Calculated properties

[r²SCAN] amorphous Ga-Zn oxide (Ga:Zn = 2:1), Ga atom (bonded to 4 O; 2.13 Å from the defect) at an O vacancy (charge +2; the missing O was bonded to 2 Ga and 1 Zn; nearest metals Zn at 1.8 Å, Ga at 2.1 Å, Ga at 2.6 Å, Zn at 3.0 Å and Ga at 3.3 Å) (remark: not checked against measurements; a learned potential made the glass; without the cell's charged background, about 0.2 eV higher per unit of positive charge; with the core hole its sign may differ): initial-state Ga 1s core-level binding energy shift relative to the Ga average in the defect-free film = 0.65 eV, ΔEB(Ga 1s, initial state) with respect to the same site in the defect-free cell = 0.39 eV
[PBEsol on HSE06 geometries] wurtzite GaN, complex formed by Cd on the Ga site and Fe on the Ga site, charge 0, spin 2, about C1 symmetry, nucleus: Ga with 4 N at 1.93 to 1.98 Å, 3.18 Å from the atom with the most spin: ⁶⁹Ga quadrupole coupling constant = 12.8 MHz, site spin magnetisation (Voronoi-cell integration) = 0.013 electrons
[RPBE//r²SCAN+rVV10] SiO2(101) surface (α-cristobalite) bearing 4.9 OH/nm² as single silanols, reaction O-SiHMe2* + O3 → O-SiHMe(OOOMe)* (oxidant's insertion; following O-H* + SiH2Me2 → O-SiHMe2* + H2; the grafted Si is bonded to one O of the surface), 1.63 nm² surface cell (remark: not checked against measurements; a lower path may exist; a spin crossing wasn't calculated; one determinant describes ozone poorly; other bonds change too): activation barrier from the adsorbed state = 1.00 eV, transition-state energy relative to the separated reactants = 1.09 eV, activation energy of the reverse reaction = 3.24 eV, overall activation energy, largest rise from any state to a later one = 1.09 eV
[PBE0-D3(BJ)/SMD//B3LYP-D4] HF attack on SiH3-Cl with Si–Cl cleavage in water, 1 M etchant, 3 more waters treated explicitly, associative channel (remark: this method missed its lab check; the change with temperature is unreliable): log10 of the pseudo-first-order Eyring rate constant per bond in s⁻¹ at 80 °C and 1 mol/L etchant = 7.7
[RPBE//rev-vdW-DF2] reaction Ru(Me-amd)2(CO)2* → Ru(CH3NC(CH3)NCH2)(Me-amd)(CO)2* + H* on Ru(0001) precovered with 1.3 Me-amd per nm², 1.59 nm² cell, Me-amd: N,N'-dimethylacetamidinate (remark: the search may have missed a lower arrangement of the layer; the clean surface was searched harder than the layer): TS energy shift, covered minus clean surface, gas-referenced = 0.75 eV
[r²SCAN+rVV10] bare Ir(111), band of the bend of IrH bonded to 9 Ir and Si (mixed with the Si-Cl stretch of Cl bonded to Ir and Si; the lower in wavenumber of 2 such; one mode per cell) at the reacting site before the step SiH2Cl* → SiH2* + Cl* (earlier: SiH2Cl2 dissociates at its bond to Cl), 1.0 nm² cell (remark: such values missed their lab check in r2SCAN+rVV10; one H had left the Si atom beforehand, which the equation doesn't show): wave number (harmonic) = 368 1/cm, harmonic freq. (deuterated, H → D) = 267 1/cm
[r²SCAN on HSE06 geometries] monoclinic ZrO2 (P21/c), complex formed by N on the O site and N on the O site, charge +1, spin 1/2, on the O site with 3 Zr at a mean 2.09 Å and the O site with 3 Zr at a mean 2.09 Å, about C1 symmetry, nucleus: Zr with 6 O at 2.04 to 2.30 Å and 1 N at 2.22 Å, 3.07 Å from the atom with the most spin (remark: the isotropic part is numerically unsure by about 3 MHz; the isotropic part lacks core polarization; in a test radical the isotropic part was over 25% off the all-electron value): isotropic ⁹¹Zr HFCC = -51.0 MHz
[r²SCAN+rVV10//rev-vdW-DF2] the reaction CH3CH2OH* → CH3CH2O* + H* on Mo(110) precovered with 4.5 N(CH3)2 per nm², 1.12 nm² cell (remark: the same calculation in rev-vdW-DF2 missed its lab check on clean surfaces' barriers; the layer rearranges into a higher form than its reference, and a lower one may exist; any barrier to entering the layer is left out): ETS − E(gas-phase reactant) = -0.14 eV
[HSE] rutile TiO2 (P42/mnm), Pd on the Ti site, charge +2, spin 1, about Cs symmetry, nucleus: O with 3 Ti at 1.91 to 2.04 Å, 2.76 Å from the atom with the most spin, mean of 4 alike (remark: a lower, rearranged state exists): p contribution to the site's PAW-sphere spin magnetisation = 0.018 electrons
[ωB97M-V//ωB97X-D3(BJ)] gaseous Ge(dmae), name: (2-dimethylaminoethoxo)germanium (remark: not checked against measurements): adiabatic electron affinity (rearranged anion) = 0.12 eV
[r²SCAN] In-Ga-Zn oxide (amorphous, 1:2:1 metal atomic ratio), O atom (bonded to 2 In, 1 Ga and 1 Zn; 4.00 Å from the defect) at an O vacancy (charge 0; the missing O was bonded to 2 Ga and 1 Zn; nearest metals Zn at 1.6 Å, Ga at 1.7 Å, Ga at 2.3 Å, Ga at 2.8 Å and Zn at 3.7 Å) (remark: such values missed their lab check; a learned potential made the glass): ¹⁷O QCC (C_Q) = 2.32 MHz, asymmetry parameter η of the electric field gradient tensor = 0.37
[r²SCAN molecular dynamics] AlF3, lattice Al atom given an initial recoil energy, α-AlF3, coordination 6 (F), 176-atom cell at 0 K, knock-on direction ≈3° from [0001] and 52° from the nearest bonded neighbour, miss distance 1.4 Å to the F atom 1.1 Å ahead (remark: not checked against measurements; from the kinematics of one head-on collision with a free atom): minimum hydrogen ion kinetic energy to reach the recoil threshold for any stable defect = 62.6 eV, minimum helium ion kinetic energy to reach the recoil threshold for any stable defect = 19.3 eV, minimum boron ion kinetic energy to reach the recoil threshold for any stable defect = 10.6 eV, minimum fluorine ion kinetic energy to reach the recoil threshold for any stable defect = 8.96 eV, minimum argon ion kinetic energy to reach the recoil threshold for any stable defect = 9.03 eV, minimum arsenic ion kinetic energy to reach the recoil threshold for any stable defect = 11.2 eV